A film with its surfaces parallel to the (111) planes of Li-Au compound LiAu<sub>3</sub> (ca. 9 Å thick, outermost gold exchanged for mercury) was studied in LDA (remark: doubtful), where its electron work function equals 4.72 eV.